Simulation summary

Task: estimate the GLLB-SC result for tetragonal BaSnZr₂O₆ (#123) (remark: doubtful).
Answer: mh* (harmonic average over directions) 1.058 m_0

Q: What does r2SCAN give for β-salt of tartar (+1% [010] uniaxial strain) (remark: doubtful)?
A: The mh* (harmonic average over directions) is 4.484 m_0.

Q: What does vdW-DF2 give for 1T-hafnium(IV) selenide (ε_biax = -0.5% in the (0001) plane)?
A: The mh* (harmonic average over directions) is 0.636 m_0, the strain energy is 0.579 meV/atom and the avg. in-plane stress (+ = tension) is -0.679 GPa.

Q: What does r2SCAN give for monoclinic zirconium titanate (#11) (external pressure of 9 GPa) (remark: doubtful)?
A: The mh* (harmonic average over directions) is 1.214 m_0.

Task: estimate the PBE+D3(BJ) result for tetragonal magnesium zirconium trioxide (#99) (remark: doubtful).
Answer: mh* (harmonic average over directions) 1.661 m_0

Q: What does PBEsol give for LiAgP2S6 (C2) (remark: doubtful)?
A: The mh* (harmonic average over directions) is 0.976 m_0.

Task: estimate the LDA result for CsCl-type caesium bromide (#221) (remark: doubtful).
Answer: mh* (harmonic average over directions) 1.238 m_0

Q: What does TASK give for WMo3O8 (P-6m2)?
A: The mh* (harmonic average over directions) is 0.564 m_0.

Q: What does PBEsol give for rhombohedral GeSi₉ (#160)?
A: The mh* (harmonic average over directions) is 0.206 m_0.

Task: estimate the LDA result for rhombohedral sodium bismuth disulfide (#166) (ε_biax = -1.6% in the (0001) plane).
Answer: mh* (harmonic average over directions) 1.121 m_0, strain energy 3.795 meV/atom and avg. in-plane stress (+ = tension) -1.687 GPa

Task: estimate the PBE result for orthorhombic K₂AgSb (#63).
Answer: mh* (harmonic average over directions) 1.326 m_0

Task: estimate the rev-vdW-DF2 result for monoclinic Ge₈S₂Se₅Te (#6) (+2% strain along [100], no Poisson relaxation).
Answer: mh* (harmonic average over directions) 0.472 m_0, strain energy 0.874 meV/atom and uniaxial stress (tension positive) 0.682 GPa